Computed values

amorphous oxide of In and Ga in the atomic ratio 1:1, O atom (bonded to 1 In and 2 Ga; 2.51 Å from the defect) at interstitial H (charge +1; as a hydroxyl; nearest metals Ga at 2.5 Å, In at 2.6 Å, Ga at 2.6 Å, Ga at 2.7 Å and In at 2.8 Å) by r²SCAN (remark: such values missed their lab check; a learned potential made the glass; includes a lasting rearrangement of the glass) => electric quadrupole coupling constant C_Q of the O-17 nucleus 4.42 MHz, electric field gradient asymmetry parameter 0.68